DFT results

- an O vacancy with added H near the interface of HfO2 on Si(001), 1.1 Å into the amorphous HfO2 from interface 1, the upper (001) face of Si against HfO2: r²SCAN (remark: one site in one model; not checked against measurements) passivation reaction energy (negative if exothermic) exchanging atoms with H2 molecules (Fermi level at mid-gap of Si) -0.20 eV